| crystal | space group | case | functional | remark | result |
|---|---|---|---|---|---|
| clean NiSi(010) (Pnma setting, b the shortest axis) | - | F atom (bonded to C; one of 6 alike) of intact adsorbed hexafluoroacetylacetone (enol), areal coverage of 0.89 per square nanometer | r²SCAN ΔSCF on r²SCAN+rVV10 geometries | not checked against measurements; the thin slab distorts; the surface is metastable, as it has a lower form | core-level F 1s binding-energy shift (relative to F bonded to C in gaseous Hhfac, a mean over 6 such atoms, after adding the adsorbate-free surface's work function) -1.97 eV; initial-state part of the F 1s shift (relative to F bonded to C in gaseous Hhfac, a mean over 6 such atoms, after adding the adsorbate-free surface's work function) -0.23 eV; final-state (screening) part of the F 1s shift (relative to F bonded to C in gaseous Hhfac, a mean over 6 such atoms, after adding the adsorbate-free surface's work function) -1.74 eV |
| Br/Si(100)-(2×1) with Br-Si-Si-Br dimers | - | etch step (*Si)2SiBr2 + F2(g) → (*Si)SiBr2F + *SiF (F2 breaking the Si-Si back bond; once the site has reacted with 1 Br2), 1.18 nm² slab model | r²SCAN+rVV10 | includes the strain of a crowded layer; one ligand starts as a bridge to another atom; other bonds change too | ZPE correction to the reaction energy (separated reactants → product) 0.09 eV |
| HZO | P21 | Er substitutional on Hf, ordered structure, atoms exchanged with the bulk elements | HSE06 hybrid DFT | a hybrid suits this metal reservoir poorly; the guest's 4f shell is frozen; not checked against measurements | defect formation enthalpy with the Fermi energy at midgap 0.81 eV; stable charge state q at midgap E_F -1 e; defect formation energy ΔH_D,q (q = +1, E_F = E_V) 2.06 eV; defect formation energy ΔH_D,q (q = -1, E_F = E_V) 3.68 eV |
| clean (001) facet of monoclinic WO3 | - | reaction NH3 → NH2* + H* (dissociative adsorption), lateral cell area of 1.08 nm² | r²SCAN+rVV10 | the saddle may be that of another motion | d(H–O) at the TS (bond formed) 0.96 Å; d(N–W) at the TS (bond formed) 1.99 Å; R(H-N) in the transition-state geometry, bond broken 3.40 Å; lower bound on the size of the imaginary frequency along the reaction coordinate at the TS 152 1/cm |
| clean (11-20) face of InN | - | reaction Mg(C5H5)2(g) → MgC5H5* + C5H5* (dissociative adsorption; MgC5H5 goes to the N atom and C5H5 to the In atom) at two top atoms that face each other across a trough (bare In and bare N), lateral cell area of 1.40 nm² | r²SCAN+rVV10 | - | ZPE(adsorbed state before reaction) − ZPE(separated reactants) 0.00 eV; zero-point energy correction to the reaction energy from the separated reactants to the product -0.05 eV |
| a-SiO2 surface at a coverage of 4.1 OH/nm² | - | loss peak (mostly the symmetric C-H stretch of CH3 bonded to N) in the infrared difference spectrum (after less before, reacting groups only, field normal to the surface, 20 cm-1 line width) of the step (O)2Hf(NEtMe)2* + H2O → (O)2Hf(NEtMe)(OH)* + HNEtMe (earlier: Hf(NEtMe)4 binds at O-H and loses NEtMe as HNEtMe, then the grafted group loses NEtMe as HNEtMe to another O-H), A_cell = 1.5 nm² | r²SCAN+rVV10 | such values missed their lab check in r2SCAN+rVV10; one small patch, and a learned potential made the glass; the product may have lower forms | harmonic frequency 2941 1/cm |
| amorphous In-Ga-Zn oxide (In:Ga:Zn = 4:1:1) | - | O atom (bonded to 2 In and 1 Ga; 2.73 Å from the defect) at an O vacancy with one H 3.5 Å away (charge -1; as H on metal; the missing O was bonded to 2 In and 1 Ga; the metals nearest to the vacant site are In at 1.7 Å, In at 1.8 Å, In at 2.1 Å, In at 3.0 Å and In at 3.6 Å) | r2SCAN meta-GGA | not checked against measurements; a learned potential made the glass; it may ionize in a larger cell; metals trap two of the electrons, and in HSE06 such forms are almost never as stable as charge +1; without the cell's charged background, about 0.2 eV higher per unit of positive charge; with the core hole its sign may differ | ΔE_B(O 1s, initial state) with respect to the pristine-film O average -0.09 eV; initial-state ΔBE(O 1s) vs. the same atom without the defect 0.20 eV |
| AuAl2 | Fm-3m | free-standing 0.5 nm thick (100) film, 3 atomic layers, both faces Al-terminated, 300 K, current along [001] | PBEsol on rescaled r²SCAN geometries | not checked against measurements | ballistic conductance per unit width at E − E_F = -0.2 eV 5.63 G₀/nm; ballistic conductance per unit width at E − E_F = -0.1 eV 6.18 G₀/nm; ballistic conductance per unit width at E − E_F = +0.1 eV 7.17 G₀/nm; ballistic conductance per unit width at E − E_F = +0.2 eV 6.99 G₀/nm |
| cubic magnesium oxide | Fm-3m | Nb substitutional on Mg, charge +2, spin 1/2, about D4h symmetry, nucleus: Nb with 6 O at 2.00 to 2.09 Å, part of the defect and with the most spin | HSE06 hybrid DFT | not checked against measurements | ⁹³Nb NQCC -33.2 MHz; asymmetry parameter η 0.00 |
| O vacancy near the interface of HfO2/SiO2 on the Si(110) substrate | - | interface 1: SiO2 on upper Si(110) face, distance into amorphous SiO2: 0.2 Å, nearest neighbors of site: 2 Si | TASK | one site in one model; not converged with the cell's size; the same calculation in HSE06 missed its lab check | disproportionation energy U_eff for 2 D^q → D^(q+1) + D^(q−1), q = +1 -2.70 eV; disproportionation energy U_eff for 2 D^q → D^(q+1) + D^(q−1), q = -1 -2.03 eV |
| (0001)-oriented β-Si3N4 with 6.0 NH2 and 6.0 NH surface species per nm² | - | gain peak (mostly the antisymmetric Si-N stretch of NH bonded to two Si) in the infrared difference spectrum (after less before, reacting groups only, field normal to the surface, 20 cm-1 line width) of the step N-H* + SiPh(OMe)3 → N-SiPh(OMe)2* + MeOH, A_cell = 1.5 nm² | r²SCAN+rVV10 | not checked against measurements; the product may have lower forms | IR band strength gained per cell, quoted for a single line with the same peak height 110 km/mol |
| initially bare Nb(110), after adsorbing 9.8 N per nm² | - | 0.92 nm² cell | r²SCAN+rVV10 | a rebuilt layer, which a real surface needn't reach; from a provisional projection | ICOHP prior to modification, averaged over the intact Nb–Nb back bonds of a lifted surface Nb that ends up bound to 2 added N -2.14 eV; average ICOHP of the intact back bonds to Nb after modification, for a lifted surface Nb atom bonded to 2 added N -1.41 eV |
| germanium-I | - | substitutional Si neighboring substitutional In, at the measured lattice, charge -1, C3v symmetry, local vibrational mode: the highest of 2, 2-fold degenerate | r2SCAN meta-GGA | - | change in harmonic wavenumber when the defect's silicon-28 atom is replaced by silicon-30 -10.3 1/cm |
| amorphous ternary oxide containing indium and gallium in a mole ratio of 1 to 5 | - | Ga atom (bonded to 4 O at 1.80 to 1.88 Å), defect-free quenched configuration #6 | r2SCAN meta-GGA | such values missed their lab check; a learned potential made the glass | ⁷¹Ga quadrupolar coupling constant C_Q -15.6 MHz; electric field gradient asymmetry parameter 0.71 |
| AlN(10-10) surface with each top-layer Al capped by one OH and each top-layer N by one H | - | band of the O-H stretch of hydrogen-bonded OH bonded to Al (one mode per cell) at the reacting site after the step O-H* + SiMe3(NMe2) → O-SiMe3* + HNMe2, A_cell = 0.9 nm² | DFT (PBEsol) | not checked against measurements; the product may have lower forms; rough, from few k-points | sum of the two in-plane components of the infrared intensity per cell 510 km/mol |
| gas-phase dipolar dissociation GaCl2(NiPr2) + e⁻ → GaCl2⁻ + NiPr2⁺ (rearranged) + e⁻ | - | - | r²SCAN-D4//ωB97X-D3(BJ) | not checked against measurements | minimum energy thermochemically required for the reaction at 0 K 4.68 eV |